First-principles data

A surface Mo atom (bonded to 2 H and 10 Mo; level with the adsorbate-free surface's top heavy atom) beside the adsorbed product of the step H2 → H* + H* (H2 dissociates at a bond to H) on pristine molybdenum (110) substrate (at a coverage of 0.89/nm²) was studied in r2SCAN+rVV10 (remark: the product may have lower forms), where its bond length Mo-H equals 1.93 Å, its shortest bond length Mo-Mo equals 2.66 Å and its longest bond length Mo-Mo equals 3.14 Å.